DFT results

3C-SiC (F-43m) containing 3.0×10²¹ cm⁻³ of substitutional In_C (6.25% of the C sublattice), periodic dopants in the neutral charge state, lattice vectors of the r2SCAN-relaxed undoped host, spin-orbit effects omitted by TASK on r²SCAN geometries (remark: not checked against measurements; the valence band edge is ill-defined) -> calculated ⟨E_IB⟩ − E_V of the lowest majority-spin gap impurity band 1.15 eV, calculated lower edge of the lowest majority-spin in-gap impurity band relative to the VBM 0.92 eV, calculated top of the lowest impurity band in the majority-spin channel in the band gap, measured from the valence band maximum 1.67 eV, occupancy f of the lowest majority-spin impurity band (IB) in the gap 100 %, share on In of the lowest majority-spin impurity band in the gap 31 %, fraction on the neighbours of In of the lowest majority-spin impurity band in the gap 26 %
SiGe (F-43m) with Mn replacing 3.12% of the Ge atoms (7.3×10²⁰ cm⁻³), atomically ordered alloy, neutral dopants on a regular lattice, r2SCAN cell of the dopant-free crystal, SOC off by LAK on r²SCAN geometries (remark: not checked against measurements; its carriers are neither clearly free nor bound; the valence band edge is ill-defined) -> calculated ⟨E_IB⟩ − E_V of the lowest majority-spin gap impurity band 0.06 eV, calculated lower edge of the lowest majority-spin in-gap impurity band relative to the VBM -0.15 eV, calculated top of the lowest impurity band in the majority-spin channel in the band gap, measured from the valence band maximum 0.65 eV, occupancy f of the lowest majority-spin impurity band (IB) in the gap 90 %, share on Mn of the lowest majority-spin impurity band in the gap 31 %, fraction on the neighbours of Mn of the lowest majority-spin impurity band in the gap 25 %
InAlP2 (P-4m2) with C on 6.25% of the In sites (6.8×10²⁰ cm⁻³), ordered alloy, periodic array of neutral dopants, at the undoped r2SCAN lattice, site symmetry m, no spin-orbit coupling by TASK on r²SCAN geometries (remark: not checked against measurements; another form is close in energy, and other methods may prefer it) -> calculated ⟨E_IB⟩ − E_V of the lowest majority-spin gap impurity band 0.49 eV, calculated lower edge of the lowest majority-spin in-gap impurity band relative to the VBM 0.39 eV, calculated top of the lowest impurity band in the majority-spin channel in the band gap, measured from the valence band maximum 0.54 eV, occupancy f of the lowest majority-spin impurity band (IB) in the gap 100 %, share on C of the lowest majority-spin impurity band in the gap 33 %, fraction on the neighbours of C of the lowest majority-spin impurity band in the gap 31 %